Simulation summary

[PET-MAD-S 1.6 (machine-learned potential)] HfZr4CN4 (space group R3m, rhombohedral), ε_biax = +1.5% in the (0001) plane: energy relative to the unstrained cell = 6.827 meV/atom, mean in-plane stress, positive in tension = 5.895 GPa
[GFN1-xTB (tight binding)] CuPt-ordered GaAlAs2, ε_biax = +2.4% in the (0001) plane: energy relative to the unstrained cell = 9.432 meV/atom, mean in-plane stress, positive in tension = 2.674 GPa
[PET-OMat-S (machine-learned potential)] R8 Ge (space group R-3), -0.75% biaxial strain in the (11-20) plane: energy relative to the unstrained cell = 0.814 meV/atom, mean in-plane stress, positive in tension = -0.839 GPa
[DFT (PBE)] Si3Ge2C3 (space group Cmm2, orthorhombic), ε_biax = -1.5% in the (001) plane: energy relative to the unstrained cell = 5.567 meV/atom, mean in-plane stress, positive in tension = -4.410 GPa
[GFN1-xTB (tight binding)] Ti4VCN4 (space group R3m), -0.75% biaxial strain in the (0001) plane: energy relative to the unstrained cell = 1.196 meV/atom, mean in-plane stress, positive in tension = -3.549 GPa
[PBE+D3] w-aluminium nitride, ε_biax = +1.6% in the (11-20) plane: energy relative to the unstrained cell = 6.740 meV/atom, mean in-plane stress, positive in tension = 6.305 GPa
[CHGNet 0.3.0 (machine-learned potential)] spinel MnRh2O4, ε_biax = +2.4% in the (001) plane: energy relative to the unstrained cell = 2.027 meV/atom, mean in-plane stress, positive in tension = 1.342 GPa
[PBE+D3(BJ)] HfSSe (space group P3m1, trigonal), +3% biaxial strain parallel to (0001), zero out-of-plane strain: energy relative to the unstrained cell = 17.46 meV/atom, mean in-plane stress, positive in tension = 4.203 GPa
[MACE-MPA-0+D3(BJ) (machine-learned potential)] TiSiN2O (space group Cc, monoclinic), ε_biax = -1.2% in the (001) plane (remark: doubtful: it relaxed to a cell whose proportions differ from the given one's by over 8%): energy relative to the unstrained cell = 2.811 meV/atom, mean in-plane stress, positive in tension = -2.733 GPa
[PET-OMat-S (machine-learned potential)] Mg2Cu (space group Fddd, orthorhombic), uniaxial strain ε = -1% along [010]: energy relative to the unstrained cell = 0.451 meV/atom, uniaxial stress, positive in tension = -0.807 GPa
[DFT (PBE)] W2MoO9 (space group Cmmm, orthorhombic), uniaxial strain ε = +0.8% along [001]: energy relative to the unstrained cell = 1.453 meV/atom, uniaxial stress, positive in tension = 4.086 GPa
[PBE+D3(BJ)] W2S3Te (space group Imm2, orthorhombic), +1.6% biaxial strain parallel to (010), zero out-of-plane strain: energy relative to the unstrained cell = 7.400 meV/atom, mean in-plane stress, positive in tension = 3.834 GPa
[SCC-DFTB (tight binding)] cubic diamond (carbon), under +3.6% shear between [110] and [001]: energy relative to the unstrained cell = 14.52 meV/atom, shear stress = 22.96 GPa
[DFT (PBE)] Ti2HfMoC4 (space group P2/m, monoclinic), uniaxial ε_[001] = +3.6%, ε⊥ = 0 (remark: doubtful): energy relative to the unstrained cell = 21.38 meV/atom
[MACE-MPA-0 (machine-learned potential)] NbMoN2 (space group P63/mmc, hexagonal), uniaxial ε_[0001] = +2.4%, ε⊥ = 0: energy relative to the unstrained cell = 15.91 meV/atom, uniaxial stress, positive in tension = 19.98 GPa
[PBE+D3(BJ)] wurtzite boron nitride, ε_biax = +3% in the (0001) plane: energy relative to the unstrained cell = 32.83 meV/atom, mean in-plane stress, positive in tension = 27.85 GPa